Computed values

| Crystal | Symmetry | Theory | Number of electrons in occupied 4d states per Rh atom | Barycentre of the filled part of the Rh 4d band referenced to the valence band edge Ev [eV] | Number of electrons in occupied 3p states per S atom | Barycentre of the filled part of the S 3p band referenced to the valence band edge Ev [eV] | Number of electrons in occupied 2p states per O atom | Barycentre of the filled part of the O 2p band referenced to the valence band edge Ev [eV] |
|---|---|---|---|---|---|---|---|---|
| RhS2O6F2 | P-1, #2 | r2SCAN+rVV10 | 7.5 | -1.17 | 1.2 | -8.38 | 4.7 | -5.12 |